Formula  Theory  Remark  Thermochemical threshold energy at 0 K [eV]
dissociative ionization of gaseous SeCl by electron impact to form Se⁺ + Cl + 2 e⁻  ωB97M-V//ωB97X-D3(BJ)  not checked against measurements  12.43